Simulation summary

P diffusion along the Σ5 (310)[001] symmetric tilt grain boundary in fcc Ir was studied in r2SCAN (remark: this method missed its lab check), where its energy of the substitutional P above the most stable state of P there equals 0.72 eV and its energy of the P interstitial or interstitialcy above the most stable state of P there equals 0.00 eV.